transition-state theory on optB88-vdW//r²SCAN+rVV10 gives dicarbonyl(cyclopentadienyl)(ethyl)ruthenium adsorbed on a full inhibitor layer of (dimethylamino)trimethylsilane (bound by SiMe3(NMe2) + H* → SiC3H9* + C2H7N; 0.7 per nm²) on methylated amorphous SiO$_{2}$ with 2.8 × 10¹⁴ Si-CH$_{3}$/cm² and 1.4 × 10¹⁴ OH/cm² (SiOCH model) (simulation cell cross-section 1.45 nm²) (remark: not checked against measurements; one patch of a glass that a learned potential made; the slab may have a lower form; with estimated vibrations) an Arrhenius activation energy E$_{a}$,des for desorption of the intact molecule, T = 250 °C of 0.72 eV, a log10 of the rate coefficient for molecular desorption in s⁻¹ at 150 °C of 9.3, a log10 of the rate coefficient for molecular desorption in s⁻¹ at 250 °C of 11.0 and a log10 of the rate coefficient for molecular desorption in s⁻¹ at 350 °C of 12.1.